Calculations on cubic Mg2LiAg (Fm-3m) with HSE06 yield an average DOS within approximately ±0.2 eV of the Fermi level of 0.296 states/eV per atom and an average vF of 11.92 10⁵ m/s.
With r2SCAN+rVV10, we obtain for orthorhombic MoCo2B4 (Immm) an average DOS within approximately ±0.2 eV of the Fermi level of 0.254 states/eV per atom.
With r2SCAN+rVV10, we obtain for PdCo8 (I4/mmm) a formation energy of 0.0 eV atom⁻¹.
With PBEsol, we obtain for triclinic Zn3CdAs4O14 (P1) a hole effective mass (harmonic mean over directions) of 1.617 m_0, a VRH shear modulus G of 34.98 GPa, an aggregate Young's modulus Y (VRH) of 94.51 GPa, a maximum zone-centre vibrational frequency of the computational cell of 913.1 cm-1, a VRH Poisson's ratio of 0.351 and an isotropic aggregate VP of 5.457 km/s.
Calculations on trigonal TiNb2Au9 (P-3m1) with PBEsol+SOC (remark: doubtful: a missing or small moment may come from starting with too little spin, or none) yield a net magnetic moment μ of 0.0 μ_B/atom.
Calculations on monoclinic RuAlO4 (P2_1/c) with PBEsol yield a lowest ω_opt(Γ) (< 0 if imaginary) of 157.4 cm-1.
With TPSS, we obtain for cubic KAg2AlF6 (Fm-3m) (remark: doubtful: it includes the strain energy of another functional's geometry) a formation energy of -2.2 eV atom⁻¹.
With r2SCAN+rVV10, we obtain for MnPt3Ga2 (P-3m1) (remark: not the ground state) an average DOS within approximately ±0.2 eV of the Fermi level of 0.351 states/eV per atom, a spin polarization P close to the Fermi level of 3.08 % and a highest spin moment of any atom of 4.182 μB.
With PET-MAD-S 1.6 (machine-learned potential), we obtain for tetragonal Hf2NbAu (P4/mmm) an elastic stiffness constant C44 of 73.85 GPa and a VRH Poisson's ratio of 0.362.
Calculations on orthorhombic Ga3AlSb3N (Pmm2) with BEEF-vdW yield a cell volume per atom of 24 Å3/atom.
With GAM, we obtain for Y2Cu2Sn (P2/m) (remark: doubtful: it relaxed to a cell whose proportions differ from the given one's by over 8%) a cell volume per atom of 22 Å3/atom.
With SevenNet-l3i5 (machine-learned potential), we obtain for VW3CN3 (P3m1) a formation energy of -0.3 eV atom⁻¹.
Calculations on trigonal Sr2CaSe3 (P-3m1) with r2SCAN yield a cell volume per atom of 29 Å3/atom.
With LDA, we obtain for cubic Al2ScZn (F-43m) a cell volume per atom of 16 Å3/atom.
Calculations on Ga5PAs4 (I-4) with HISS yield a cell volume per atom of 22 Å3/atom.
Calculations on tetragonal BaSrLa4Mg2O10 (I422) with r2SCAN yield a mass per unit volume of 6.013 g/cc, an average distance from each atom to its closest neighbor of 2.200 Å, a unit-cell parameter a of 6.875 Å, a c-axis length of 11.56 Å and a Mg-site bond length averaged over the 4 nearest neighbours of 1.938 Å.